DFT results

Cu2MgSiO4 (space group C2/m, monoclinic) | SevenNet-l3i5 (machine-learned potential) | wavenumber of the lowest-lying optical phonon at the Brillouin zone centre (negative if imaginary) 113.2 cm-1
Cd2Be3S3Se2 (space group R3m) | Hartree-Fock | wavenumber of the lowest-lying optical phonon at the Brillouin zone centre (negative if imaginary) 36.10 cm-1
CsAlSe2 (space group Ama2, orthorhombic), in the CsAlTe2 lattice | r²SCAN | wavenumber of the lowest-lying optical phonon at the Brillouin zone centre (negative if imaginary) 11.78 cm-1 | mean electronic dielectric constant ε∞ 3.000 | directionally averaged long-wavelength refractive index 1.732
Nb3Co2Cu (space group P-3m1, trigonal), -1% uniaxial deformation along [11-20] | r²SCAN | wavenumber of the lowest-lying optical phonon at the Brillouin zone centre (negative if imaginary) 112.7 cm-1